tetragonal Ca2AgAu4Sb3 [P-4m2, no. 115] | DFT-PBEsol | D(E) averaged from about 0.2 eV below to about 0.2 eV above EF 0.332 states/eV per atom
tetragonal ZrCuAg [P4/nmm, no. 129] | EAM (force field) | mean atomic volume 17 Å3/atom